At the HSE06 on r2SCAN geometries level, an In atom (bonded to 5 O; 3.28 Å from the defect) at interstitial H (charge -1; as a hydroxyl; nearest metals In at 2.6 Å, Ga at 2.6 Å, Ga at 3.1 Å, In at 3.3 Å and Ga at 3.4 Å) in low-density amorphous InGaZnO4 (5.53 g/cm³) (remark: such values missed their lab check, which had only other elements; a learned potential made the glass; metals trap two of the electrons, and in HSE06 such forms are almost never as stable as charge +1) shows a nuclear quadrupole interaction constant C_Q(¹¹⁵In) of 345 MHz.